{"compound": "Sc3CuO", "space_group": "Cmcm", "method": "MACE-MPA-0 (machine-learned potential)", "modulus of rigidity (Hill average) [GPa]": 38.41, "VRH Young's modulus [GPa]": 101.9, "isotropic Poisson ratio (VRH)": 0.327, "longitudinal wave speed cL in a polycrystal [km/s]": 5.836, "vt (polycrystal) [km/s]": 2.958, "Debye temperature ΘD from the average sound velocity [K]": 390.0}